Simulation summary

BLYP predicts that PtZrHfTe₅S (space group Cm) (remark: doubtful: it includes the strain energy of another functional's geometry) has an excess enthalpy over a mechanical mixture of Cm HfZrPtS₆ and Cm HfZrPtTe₆ of 35.78 meV atom⁻¹.
OFR2 gives PtZrHfTe₄S₂ (space group Cm) (remark: doubtful: it includes the strain energy of another functional's geometry) an excess enthalpy over a mechanical mixture of Cm HfZrPtS₆ and Cm HfZrPtTe₆ of 103.7 meV atom⁻¹.